First-principles data

- α-quartz SiO2(0001) (9.7 geminal silanols per nm²) with adsorbed Co(CO)3(NO), intact molecule, surface coverage 0.70 nm^-2: r²SCAN+rVV10 shortest adsorbate-surface Co(ads)···O(surf) contact (non-bonded) 3.57 Å